Calculated properties

Q: What does PBEsol at r2SCAN's lattice give for the carbon–aluminum complex (C_i–Al_Si) in 4H-carborundum (polytype 4H, total charge Q = -1, local symmetry Cs)?
A: The C–C bond length at the defect is 1.355 angstrom.

Q: What does r2SCAN+rVV10 give for a C atom (in C8H11O2Si; bonded to 2 C and Si) of the adsorbed product of the step O-H* + SiPh(OMe)3 → O-SiPh(OMe)2* + MeOH on α-cristobalite SiO2(101) with 4.9 Q³ silanols/nm² (θ = 0.61 nm⁻²) (remark: the product may have lower forms)?
A: The r(C-C) is 1.40 angstrom, the r(C-Si) is 1.84 angstrom and the vertical position with respect to the top non-H surface atom prior to adsorption is 2.3 angstrom.